Crystal	Space group	Method	Remark	Mixing enthalpy with respect to P-3m1 PtSe$_{2}$ and P-3m1 SnSe$_{2}$ [meV/atom]
SnPt$_{2}$Se$_{6}$	R-3	LDA	doubtful: it includes the strain energy of another functional's geometry	-34.27